DFT results

Task: estimate the r2SCAN+rVV10 result for orthorhombic BiRhBaSb (Cmcm, No. 63).
Answer: bandwidth of hyperbolic dispersion 0.00 eV and average imaginary part of the interband relative permittivity (800–2500 nm) 28

Q: What does r2SCAN give for Ca3Mg2Ag (Cmmm)?
A: The bandwidth of hyperbolic dispersion is 0.00 eV and the average imaginary part of the interband relative permittivity (800–2500 nm) is 9.6.

Q: What does r2SCAN give for tetragonal Ga4AgNi5 (P4/mmm, No. 123)?
A: The bandwidth of hyperbolic dispersion is 0.00 eV and the average imaginary part of the interband relative permittivity (800–2500 nm) is 18.

Q: What does r2SCAN give for monoclinic Au5Ca4Ge2 (P2/m, No. 10)?
A: The bandwidth of hyperbolic dispersion is 0.34 eV and the average imaginary part of the interband relative permittivity (800–2500 nm) is 29.

Task: estimate the r2SCAN result for hexagonal Tl2TcSc6 (P-62m, No. 189).
Answer: bandwidth of hyperbolic dispersion 0.00 eV and average imaginary part of the interband relative permittivity (800–2500 nm) 36

Task: estimate the r2SCAN result for orthorhombic Zn2Ca2Ba (Cmmm, No. 65).
Answer: bandwidth of hyperbolic dispersion 0.00 eV and average imaginary part of the interband relative permittivity (800–2500 nm) 26

Q: What does r2SCAN give for hexagonal RhMg2Ge (P63/mmc, No. 194)?
A: The bandwidth of hyperbolic dispersion is 0.27 eV and the average imaginary part of the interband relative permittivity (800–2500 nm) is 18.

Task: estimate the r2SCAN result for hexagonal Zr3Hf3GeSb2 (P-62m, No. 189).
Answer: bandwidth of hyperbolic dispersion 0.00 eV and average imaginary part of the interband relative permittivity (800–2500 nm) 35